Task: estimate the r2SCAN+rVV10 result for Na9CoGe6O18 (space group #161).
Answer: net magnetic moment μ 0.00 μ_B/atom

Q: What does r2SCAN give for Li3MgCu2GaSi (space group #115)?
A: The net magnetic moment μ is 0.00 μ_B/atom.

Task: estimate the r2SCAN result for Ni2GaGe (space group Fm-3m).
Answer: net magnetic moment μ 0.00 μ_B/atom

Task: estimate the vdW-DF-cx result for RhSCl (space group #186).
Answer: net magnetic moment μ 0.00 μ_B/atom

Q: What does r2SCAN give for V2SnC MAX phase (remark: the magnetic order is undecided)?
A: The net magnetic moment μ is 0.00 μ_B/atom.

Task: estimate the r2SCAN result for V2MoGe2 (space group #127) (remark: the magnetic order is undecided).
Answer: net magnetic moment μ 0.23 μ_B/atom

Q: What does r2SCAN give for Mg4Si6O6N6Te (space group #215)?
A: The net magnetic moment μ is 0.00 μ_B/atom.

Q: What does r2SCAN give for Ac2Te3S2 (space group #5)?
A: The net magnetic moment μ is 0.00 μ_B/atom.

Q: What does HSE06 give for HfSn(BO3)2 (space group #148)?
A: The net magnetic moment μ is 0.00 μ_B/atom.

Q: What does r2SCAN give for ordered Hf0.5Zr2.5N2 (space group #12)?
A: The net magnetic moment μ is 0.00 μ_B/atom.

Task: estimate the r2SCAN result for NaAg3Ni2O6 (space group #167).
Answer: net magnetic moment μ 0.00 μ_B/atom

Q: What does r2SCAN give for LaRu2Ga2B (space group #123)?
A: The net magnetic moment μ is 0.00 μ_B/atom.

Q: What does r2SCAN give for Zn10Ni3O16 (space group #12)?
A: The net magnetic moment μ is 0.00 μ_B/atom.

Q: What does HSE06 give for c-Hf3N4?
A: The net magnetic moment μ is 0.00 μ_B/atom.

Q: What does HSE06 give for Zn2OSe (space group #122)?
A: The net magnetic moment μ is 0.00 μ_B/atom.

Q: What does r2SCAN give for ZnGa2Ge2O8 (space group #64)?
A: The net magnetic moment μ is 0.00 μ_B/atom.

Task: estimate the r2SCAN result for Ni2In2GaSnO8 (space group #8) (remark: the magnetic order is undecided).
Answer: net magnetic moment μ 0.26 μ_B/atom

Task: estimate the r2SCAN result for MgGaSiN3 (space group Cc).
Answer: net magnetic moment μ 0.00 μ_B/atom

Q: What does r2SCAN give for GaAlCl4 (space group Pnna)?
A: The net magnetic moment μ is 0.00 μ_B/atom.

Q: What does r2SCAN give for LiSc2MgTi2B12 (space group #183)?
A: The net magnetic moment μ is 0.00 μ_B/atom.

Task: estimate the r2SCAN result for Na6(XeO6)(O2) (space group #2).
Answer: net magnetic moment μ 0.00 μ_B/atom

Q: What does HSEsol give for Ag3HgPO4 (space group #1)?
A: The net magnetic moment μ is 0.00 μ_B/atom.

Task: estimate the r2SCAN result for LuBi3O6 (space group #148).
Answer: net magnetic moment μ 0.00 μ_B/atom

Q: What does r2SCAN give for MnIrAl4 (space group Pmmm)?
A: The net magnetic moment μ is 0.00 μ_B/atom.

Q: What does r2SCAN+D4 give for Li4Au2Te3 (space group P-3m1)?
A: The net magnetic moment μ is 0.00 μ_B/atom.

Task: estimate the r2SCAN result for Mg2ZnN2 (space group #194).
Answer: net magnetic moment μ 0.00 μ_B/atom

Task: estimate the r2SCAN result for ordered MgSe0.75S0.25 (space group #215).
Answer: net magnetic moment μ 0.00 μ_B/atom

Task: estimate the r2SCAN result for Ni4AlSi3 (space group #146).
Answer: net magnetic moment μ 0.00 μ_B/atom

Q: What does r2SCAN give for ζ-V2O5?
A: The net magnetic moment μ is 0.00 μ_B/atom.

Q: What does r2SCAN+U give for GaVO4 (space group #20)?
A: The net magnetic moment μ is 0.00 μ_B/atom.

Q: What does r2SCAN+U give for LuCu3In2O6 (space group #12)?
A: The net magnetic moment μ is 0.00 μ_B/atom.

Q: What does r2SCAN give for HfTiMoC3 (space group #166)?
A: The net magnetic moment μ is 0.00 μ_B/atom.